Computed values

1. Ta6AlGe (space group Pm-3, #200), point defect In_Ge, 1/4 substitution: r2SCAN+SOC density of electronic states g(E) within roughly 0.4 eV on either side of the Fermi level 0.997 states/eV per atom
2. Ca2RhPdN (space group P4/mmm, #123), point defect Ca_Pd[0], 40-atom supercell: GGA-PBEsol (remark: doubtful: the average over energy may be far from the value at the Fermi level itself, and can even change the other way) density of electronic states g(E) within roughly 0.4 eV on either side of the Fermi level 0.422 states/eV per atom